Computed values

DFT-r2SCAN gives Ti3Ni4Bi4 (space group I-42m) an electron mass (in the ab plane) of 1.7 m_e and an electron mass (along c) of 0.63 m_e. r2SCAN+rVV10 predicts that C12H10Cl2N2S2 (space group Cc) has an electron mass (along b) of 11 m_e, an electron mass (at 30° from [101]) of 12 m_e and an electron mass (at 6° from [10−1]) of 20 m_e. DFT-r2SCAN gives Cu6NbVSe8 (space group P-42m) an electron mass (in the ab plane) of 1.8 m_e and an electron mass (along c) of 7.3 m_e. DFT-r2SCAN gives Na2Nb2O5Cl2 (space group I4/mmm) an electron mass (in the ab plane) of 0.30 m_e. r2SCAN+U gives Co2Fe3Nb(PO4)6 (space group R3) an electron mass (in the ab plane) of 34 m_e and an electron mass (along c) of 16 m_e. DFT-r2SCAN gives In3VO7 (space group Cmcm) an electron mass (along c) of 0.82 m_e, an electron mass (along a) of 1.9 m_e and an electron mass (along b) of 3.6 m_e. r2SCAN+rVV10 gives Lu2Se3 (space group Fddd) an electron mass (along b) of 0.34 m_e, an electron mass (along a) of 0.37 m_e and an electron mass (along c) of 0.39 m_e. r2SCAN+rVV10 predicts that TbAgTe2 (space group P-42_1m) has an electron mass (in the ab plane) of 0.67 m_e and an electron mass (along c) of 0.32 m_e. DFT-r2SCAN predicts that AgInO(SeO4) (space group C2/c) has an electron mass (along b) of 0.31 m_e, an electron mass (at 11° from c) of 0.33 m_e and an electron mass (at 11° from the normal to the bc plane) of 0.42 m_e. DFT-r2SCAN predicts that ThCmO4 (space group I4_1/amd) has an electron mass (in the ab plane) of 5.9 m_e and an electron mass (along c) of 29 m_e. DFT-r2SCAN predicts that MgHgS2 (space group P3m1) has an electron mass (in the ab plane) of 0.15 m_e and an electron mass (along c) of 0.20 m_e. DFT-r2SCAN gives AgSb2F11 (space group I4/mcm) an electron mass (in the ab plane) of 0.59 m_e and an electron mass (along c) of 0.61 m_e. DFT-r2SCAN predicts that La(SH)2Br (space group P2_1/m) has an electron mass (at 5° from [101]) of 1.2 m_e, an electron mass (at 4° from [10−1]) of 1.7 m_e and an electron mass (along b) of 2.3 m_e. r2SCAN+U predicts that NaLiWF6 (space group C2/c) has an electron mass (along b) of 20 m_e. r2SCAN+rVV10 predicts that Ba2CaCl6 (space group Immm) has an electron mass (along b) of 0.83 m_e, an electron mass (along a) of 1.3 m_e and an electron mass (along c) of 2.4 m_e. DFT-r2SCAN gives Bi14O20(SeO4) (space group P1) an electron mass (at 13° from the normal to the bc plane) of 1.4 m_e, an electron mass (at 11° from b) of 1.4 m_e and an electron mass (at 17° from the normal to the ab plane) of 1.7 m_e.